{"compound": "monolayer NbOBr2 (NbOI2 type)", "system": "at -2% strain along the halogen-bridged axis with the other axis held, relaxed from a polar start", "method": "r²SCAN+rVV10", "remark": "not checked against measurements", "closest Nb–O contact around 6-coordinate Nb [Å]": 1.82, "longest Nb–O bond distance at the 6-coordinate Nb site [Å]": 2.05, "closest Nb–Br contact around 6-coordinate Nb [Å]": 2.58, "longest Nb–Br bond distance at the 6-coordinate Nb site [Å]": 2.67}
{"compound": "gaseous NbO(OMe)2⁺", "system": "singlet, cation of: dimethoxooxoniobium", "method": "ωB97X-D3(BJ)", "shortest Nb–O bond length (central atom to ligand) [Å]": 1.669, "maximum centre-to-ligand Nb–O distance [Å]": 1.823, "θ_min(O–Nb–O) [°]": 107, "maximum O-Nb-O angle [°]": 111}
{"compound": "an NbOI2-type monolayer of NbOI2", "system": "relaxed from a polar start", "method": "r²SCAN+rVV10", "remark": "not checked against measurements", "closest Nb–O contact around 6-coordinate Nb [Å]": 1.84, "longest Nb–O bond distance at the 6-coordinate Nb site [Å]": 2.05, "closest Nb–I contact around 6-coordinate Nb [Å]": 2.78, "longest Nb–I bond distance at the 6-coordinate Nb site [Å]": 2.90}
{"compound": "an NbOI2-type monolayer of NbOCl2", "system": "at +2% biaxial strain, relaxed from a polar start", "method": "r²SCAN+rVV10", "remark": "not checked against measurements", "closest Nb–O contact around 6-coordinate Nb [Å]": 1.79, "longest Nb–O bond distance at the 6-coordinate Nb site [Å]": 2.15, "closest Nb–Cl contact around 6-coordinate Nb [Å]": 2.45, "longest Nb–Cl bond distance at the 6-coordinate Nb site [Å]": 2.54}
{"compound": "gaseous NbO2(OH)⁻", "system": "doublet, anion of: hydroxodioxoniobium", "method": "ωB97X-D3(BJ)", "shortest Nb–O bond length (central atom to ligand) [Å]": 1.752, "maximum centre-to-ligand Nb–O distance [Å]": 1.991, "θ_min(O–Nb–O) [°]": 114, "maximum O-Nb-O angle [°]": 116}
{"compound": "LiNbO3", "space_group": "R3c, rhombohedral", "system": "LiNbO3 structure, under uniaxial compressive stress along [0001]", "method": "DFT-r2SCAN", "remark": "past the first instability in r2SCAN", "min. Nb-O distance at max. stress (neighbors defined at zero strain) [Å]": 1.92, "d_max(Nb–O) at peak stress over pairs that are neighbors at zero strain [Å]": 2.19, "min. Li-O distance at max. stress (neighbors defined at zero strain) [Å]": 1.92, "d_max(Li–O) at peak stress over pairs that are neighbors at zero strain [Å]": 1.95}